DFT results

## gallium antimonide-I, (110) slab, 8.6 Å thin film
LDA results
electron affinity χ: 4.25 eV
lab value: electron affinity = 4.06 eV (single crystal, (110) face, photoelectric threshold minus gap)

## 3R-molybdenum diselenide, 2D sheet, 4 monolayers
PBE+D3(BJ) results
remark: doubtful
electron affinity χ: 4.16 eV

## Mg2CdZn2Te5 [Imm2], (010) slab, 6.7 Å thin film
LDA results
electron affinity χ: 3.64 eV

## PbSnSTe [R3m], (11-20) slab, 6.6 Å thin film
HSE06@PBE results
electron affinity χ: 3.91 eV